With r2SCAN meta-GGA, we obtain for the (001) surface of WMoNiP3 (C2/m) (no spin) (remark: perhaps lowered by a distortion) a surface energy σ of 1.71 J m⁻².
Calculations on Li<sub>3</sub>PdCu<sub>3</sub> (I4mm, tetragonal) with r2SCAN meta-GGA yield a heat of formation of -0.09 eV atom⁻¹.
With r2SCAN meta-GGA, we obtain for the (310) surface of Sc3SnC (Pm-3m) a surface energy σ of 1.70 J m⁻².
With r2SCAN meta-GGA, we obtain for LiMg<sub>6</sub>InO<sub>8</sub> (Fm-3m, cubic) a volume per atom of 9.7 Å³/atom.